formula  space group  functional  remark  result
Na2CdSn  P63/mmc  r2SCAN+rVV10  only rough, in a semimetal  second-highest principal plasma energy divided by the highest 1
SrAs3  C2/m  r2SCAN+rVV10  only rough, in a semimetal  second-highest principal plasma energy divided by the highest 0.66
chalcopyrite TlCuS2  -  r2SCAN+rVV10  only rough, in a semimetal  second-highest principal plasma energy divided by the highest 1
ScN6  P63/m  r2SCAN  -  second-highest principal plasma energy divided by the highest 0.60
Na2Cu2S2Br  R-3m  r2SCAN+rVV10  -  second-highest principal plasma energy divided by the highest 1
YThP2  R-3m  r2SCAN  -  second-highest principal plasma energy divided by the highest 0.93
Li6NiZn2Ge3  Imm2  r2SCAN  -  second-highest principal plasma energy divided by the highest 0.96
orthorhombic CaMoO3  -  r2SCAN  -  second-highest principal plasma energy divided by the highest 0.17; avg. imaginary dielectric constant from band-to-band transitions (800–2500 nm) 4.6; spectrally averaged (700–1350 nm) volume-normalised absorption of a small nanosphere in water 15.3 μm² per μm³; spectrally averaged (400–700 nm) volume-normalised absorption of a small nanosphere in water 20.2 μm² per μm³